Computed values

[GFN1-xTB (tight binding)] 87R-CSi, (0001) in-plane biaxial strain of +0.8%: calculated smallest direct gap = 3.001 eV [measured: unstrained CSi (3C, F-43m): smallest direct gap 6.0 eV (298 K)]
[MACE-MPA-0+D3(BJ) (machine-learned potential)] Ag2GeS2Se2Zn (space group #42): G_Hill = 12.78 GPa, Young's modulus (Voigt–Reuss–Hill average) = 35.69 GPa, Poisson's ratio (Voigt–Reuss–Hill average) = 0.396, aggregate compressional wave velocity V_P = 3.771 km/s, transverse wave speed c_T in a polycrystalline solid = 1.565 km/s, Θ_D (elastic) = 185.6 K
[AM05] Fe2PdTe4 (space group #12), UUDD spin arrangement: net magnetization = 0.00 μ_B/atom
[MS-B86bl] Sn2Te6Ti (space group #148), R-3 chemical order, 67% hetero-pairs: density of states within about 0.4 eV of the Fermi energy = 0.658 states/eV per atom